DFT results

a-InGaZnO4 (low density, 4.75 g/cc), In atom (neighbours O at 2.09, 2.16, 2.18, 2.22, 2.24 and 2.35 Å; nearest metal Zn at 3.05 Å; 4.38 Å from the defect) at an O vacancy (charge +1; the missing O was bonded to 3 In; nearest metals In at 2.0 Å, In at 2.3 Å, In at 2.4 Å, Ga at 3.3 Å and Ga at 3.7 Å) | HSE06 on r²SCAN geometries (remark: a learned potential made the glass; this form is never the stable one in HSE06) | site-projected s spin magnetisation (PAW sphere): 0.001 electrons | atomic p spin population (PAW sphere): -0.001 electrons | l = 2 spin population in the atom's PAW augmentation sphere: 0.000 electrons
amorphous 1:2:1 indium-gallium-zinc oxide, Ga atom (neighbours O at 1.83, 1.93 and 1.94 Å; nearest metal Ga at 2.95 Å; 1.74 Å from the defect) with the most spin in its sphere at an O vacancy (charge +1; the missing O was bonded to 3 Ga; nearest metals Ga at 1.7 Å, Ga at 1.9 Å, Ga at 2.6 Å, Ga at 3.4 Å and Zn at 3.4 Å) | LAK on r²SCAN geometries (remark: a learned potential made the glass; this form is never the stable one in HSE06) | site-projected s spin magnetisation (PAW sphere): 0.060 electrons | atomic p spin population (PAW sphere): 0.074 electrons | l = 2 spin population in the atom's PAW augmentation sphere: 0.011 electrons
amorphous Ga-Zn oxide (Ga:Zn = 1:1), O atom (neighbours Ga at 1.84 Å (which has 3 O), Ga at 1.93 Å (5 O), Ga at 1.97 Å (4 O); 1.97 Å from the defect) at an O vacancy holding one H (charge 0; as H on metal; the missing O was bonded to 3 Ga; nearest metals Ga at 1.8 Å, Ga at 1.9 Å, Ga at 2.3 Å, Zn at 3.1 Å and Zn at 3.2 Å) | HSE06 on r²SCAN geometries (remark: a learned potential made the glass; this form is never the stable one in HSE06) | site-projected s spin magnetisation (PAW sphere): 0.011 electrons | atomic p spin population (PAW sphere): 0.128 electrons